{"compound": "BaNiP₂O₇", "space_group": "P-1", "method": "r²SCAN+U", "magnetic moment [μB per atom]": 0.00}
{"compound": "Sc₈Ag₂Sn", "space_group": "C2/m", "method": "r²SCAN", "states at the Fermi level [per eV per atom]": 0.62}
{"compound": "Na₃Tb₂DyS₆", "space_group": "C2/m", "method": "HSE", "remark": "4f levels left out", "calculated least direct gap [eV]": 3.55}
{"compound": "SrCu₃Al₂", "space_group": "Cmcm", "method": "r²SCAN", "quadrupole coupling size (Al) [MHz]": 2.96, "highest NQR line (Al) [MHz]": 0.796}